Simulation summary

Crystal	Case	Method	Remark	Energy relative to the R3m structure [meV/atom]
6H-SiC	P63mc (form 2) before relaxation	DFT-r2SCAN	doubtful: it includes the strain energy of another functional's geometry	-0.03